Q: What does BEEF-vdW on rev-vdW-DF2 geometries give for an ordered monolayer of the alkyne C20H38 (R-C≡CH → RCC* + ½ H2, R = octadecyl) on bare Pt(111) (5 molecules per nm², 1 per cell) (remark: this kind of calculation missed its lab check; such changes were mostly too negative)?
A: The work function shift relative to the uncoated surface is -1.90 eV.

Task: estimate the PBEsol on rescaled r²SCAN geometries result for a freestanding 1.13-nm-thick (110)-oriented thin film of ZrN (space group Fm-3m) (7 atomic layers thick, [001] transport direction, T = 300 K) (remark: not checked against measurements).
Answer: ballistic conductance per unit width at E − E_F = -0.2 eV 10.5 G₀/nm, ballistic conductance per unit width at E − E_F = -0.1 eV 11.4 G₀/nm, ballistic conductance per unit width at E − E_F = +0.1 eV 12.3 G₀/nm and ballistic conductance per unit width at E − E_F = +0.2 eV 12.3 G₀/nm

Q: What does HSE06 give for near-interfacial oxygen vacancy in the HfO2/GaAs(110) system (4.2 Å into the amorphous HfO2 from interface 1, the upper (110) face of GaAs against HfO2, at a site bonded to 4 Hf, Fermi level at the VBM of GaAs, against O2 molecules) (remark: one site in one model; the defect moves or rebonds away from this site; a lower structure may be missing; not checked against measurements)?
A: The E_f (q = +2) is 3.42 eV.

Task: estimate the r2SCAN result for ordered Al-for-Ti substitution (1 per 8 Ti sites) in TiN (space group Fm-3m) (neutral Ti7AlN8 cell of symmetry Fm-3m, in tension along [100], other stresses relaxed).
Answer: deformation energy ΔE at 15% strain in tension 197.9 meV per atom, deformation energy ΔE at 17.5% strain in tension 244.0 meV per atom and deformation energy ΔE at 20% strain in tension 288.6 meV per atom